crystal & system & theory & mean distance from C to 4 Al neighbours (for the defect's C) [Å] \\
\hline
wurtzite AlN & sulfur–carbon complex ($\mathrm{S_{N}}$–$\mathrm{C_{N}}$), charge state 0, Cs symmetry & RPBE at r2SCAN's lattice & 1.894 \\